DFT results

Q: What does r²SCAN give for NiY15Se16S16 (P1, No. 1)?
A: The formation energy from the elements is -1.82 eV atom⁻¹.

Task: estimate the r²SCAN+rVV10 result for CeHCl2 (P63/mmc, No. 194).
Answer: formation energy from the elements -2.08 eV atom⁻¹